Computed values

| Compound | Symmetry | System | Theory | Remark | Result |
|---|---|---|---|---|---|
| reactant complex of the gas-phase ligand exchange Ir(hfac)(CO)2 + AlCl3 → IrCl(CO)2 + Al(hfac)Cl2 | - | singlet; hfac: hexafluoroacetylacetonate | ωB97X-D3(BJ) | - | r_Ir–O (bond cleaved in the reaction) 2.10 angstrom; Ir-O MBO (bond broken on reaction) 0.61; r_Al–Cl (bond cleaved in the reaction) 2.12 angstrom; Al-Cl MBO (bond broken on reaction) 1.10; separation of the iridium and chlorine atoms between which the reaction forms a bond 3.12 angstrom; Mayer bond order of the Ir–Cl bond formed in the reaction 0.10 |
| free-standing ZrO2 slab (parent phase: monoclinic P21/c, orientation: (001), cation layers: 6) | - | (2×1) surface supercell, unpassivated, 2 Gd_Zr + 1 V_O per 54 Å², dopants in the top cation layer | one-shot HSE06 on r²SCAN+rVV10 orbitals and geometries | the same calculation in r2SCAN+rVV10 missed its lab check; includes the doped film's leaving its phase with the dopants in the middle | ΔE_seg with respect to the film centre (negative favours segregation) -0.224 eV per Gd |
| amorphous In-Zn oxide (In:Zn = 2:1) | - | O atom (bonded to 3 In and 1 Zn; 3.64 Å from the defect) at an O vacancy holding two H (charge 0; as two H on metals; the missing O was bonded to 4 In; nearest metals In at 2.1 Å, In at 2.3 Å, In at 2.4 Å, In at 2.8 Å and Zn at 3.7 Å) | HSE06 on r²SCAN geometries | such values missed their lab check; a learned potential made the glass | ¹⁷O quadrupolar coupling constant C_Q 1.38 MHz |
| F-terminated amorphous HfO2 (6.7 F nm⁻²) | - | C atom (bonded to 3 H and In, and to Hf of the surface) of intact adsorbed InMe3, θ = 0.84 nm⁻² | r²SCAN+rVV10 | one small patch, and a learned potential made the glass; the surface is metastable, as it has a lower form | length of the shortest carbon–hydrogen bond 1.09 angstrom; largest bonded C–H distance 1.10 angstrom; bond length d(C-In) 2.26 angstrom; C–Hf bond length to the surface 2.72 angstrom; height above the topmost non-hydrogen atom of the adsorbate-free surface -1.2 angstrom |
| diamond-cubic Ge | Fd-3m | As on Ge's site next to Sb on Ge's site, in its lowest form at each charge | r²SCAN | the pair may not be bound | relaxation volume ΔV_rel of the +2 charge state, Fermi energy at the valence band edge 17.4 Å^3; relaxation volume in charge state +2 with the Fermi level at the conduction band minimum 32.3 Å^3; dE_f/dε_∥ ((001) biaxial strain, tension positive, charge state +2, E_F = E_VBM) -101 meV/%; dE_f/dε for uniaxial stress ∥ [110] (ε > 0 in tension, q = +2, E_F = E_VBM, min. over orientations) -51 meV/%; max ∂E_form/∂ε for [110] uniaxial stress, tension positive, maximum taken over orientations, charge state q = +2, ε_F = VBM -49 meV/% |
| cubic BAs | F-43m | Sn_i, ground-state configuration along the migration path | PBEsol | not checked against measurements | relaxation volume in charge state 0 37.8 Å^3 |
| Mo(NH2)(CO)5* → Mo(NH2)(CO)4* + CO* on the Mo/N-terminated β-Mo2N(001) surface | - | - | optB88-vdW//rev-vdW-DF2 | the same calculation in rev-vdW-DF2 missed its lab check; only an estimate, as no saddle converged | forward activation barrier from the adsorbed reactant 0.10 eV |
| a 2-atom Zn cluster on monolayer 1T-HfS2 | - | unreacted with the surface | rev-vdW-DF2 | the same calculation in r2SCAN+rVV10 missed its lab check | ΔE(upright or heaped − flat-lying) 0.13 eV |
| NH2/NH-terminated β-Si3N4(0001) (6.0 NH2 nm⁻², 6.0 NH nm⁻²) | - | band of the scissor of NH2 bonded to Si (2 modes per cell) at the reacting site after the step N-H* + Si(nPr)(OMe)3 → N-Si(nPr)(OMe)2* + MeOH, cell covering 1.5 square nanometres | PBEsol | not checked against measurements; the product may have lower forms | integrated IR absorption intensity per cell, polarised along the surface normal 27 km/mol |
| c-BN | - | Cu on B's site, charge 0, spin 1, about C2v symmetry, nucleus: B with 4 N at 1.54 to 1.57 Å, 2.59 Å from the atom with the most spin, mean of 2 alike | HSE06 | in a test radical the isotropic part was over 25% off the all-electron value | isotropic component of the boron-11 hyperfine interaction -4.47 MHz; axial part b of the boron-11 hyperfine tensor (where A∥ = a + 2b) 1.13 MHz |
| reaction CH3OH* → CH3* + OH* on Ru(0001) precovered with 1.3 dmpd per nm² | - | 1.59 nm² cell, dmpd: 2,4-dimethylpentadienyl | rev-vdW-DF2 | this method missed its lab check on clean surfaces' barriers; a structure isn't fully relaxed; the clean surface's cell may differ in width | change in apparent activation energy relative to the clean surface, both measured from the gas phase 0.06 eV |
| Pt | Fm-3m | self-supporting film (orientation (111), thickness 0.68 nm), 3 atomic layers thick, top surface covered by an ordered hydrogen overlayer at 7.5 atoms nm⁻², T = 300 K, current ∥ [10-1] | PBEsol + non-self-consistent spin-orbit coupling | not checked against measurements | Sharvin conductance per width G_Sh/W at a Fermi-level offset of -0.2 eV 10.6 G₀/nm; Sharvin conductance per width G_Sh/W at a Fermi-level offset of -0.1 eV 11.0 G₀/nm; Sharvin conductance per width G_Sh/W at a Fermi-level offset of +0.1 eV 11.5 G₀/nm; Sharvin conductance per width G_Sh/W at a Fermi-level offset of +0.2 eV 9.57 G₀/nm |